Compound & Symmetry & Functional & Remark & Electron effective mass [m₀] \\
\hline
MgZn3Se4 & P-43m & r²SCAN & - & 0.15 \\
AuAs₃O₈ & C2/m, monoclinic & HSE & - & 0.50 \\
Al4PAs3 & Pm & PBEsol+D3 & doubtful & 0.29 \\
K4SeTe & P4/mmm & r²SCAN & - & 0.33 \\
Cs₃RbCu₂P₂ & Pm, monoclinic & r²SCAN & - & 0.41 \\
NaKSe & P4/nmm, tetragonal & r²SCAN & - & 0.28 \\
Na₂AgNbO₄ & I4̄2m, tetragonal & r²SCAN & - & 0.64 \\
MgAlNS & P4/mmm & WC & doubtful: the gap is so narrow that the bands may be inverted & 0.07 \\
Sc₂SSe₂ & Immm, orthorhombic & r²SCAN & - & 0.46 \\
ordered ZnS₀.₆Te₀.₄ & R3m, rhombohedral & GGA-PBEsol & - & 0.12 \\
KAgH₃ & I4/mmm, tetragonal & r²SCAN & doubtful & 0.14 \\
BaPtSe₆ & P1̄, triclinic & HSE & - & 0.48 \\